Calculated properties

## MoCl₅ on a Ge(100)-(2×1) slab whose dimer atoms each carry one Cl, coverage 0.78 per nm², intact
r2SCAN+rVV10 results
surface deformation energy: 0.00 eV
deformation energy of the adsorbate: 0.00 eV
adsorbate-surface interaction energy E_int at the adsorbed geometry: -0.40 eV
nonlocal dispersion contribution to the adsorption energy: -0.28 eV
change in zero-point energy upon adsorption: 0.01 eV
highest harmonic vibrational frequency of the adsorbate: 441 1/cm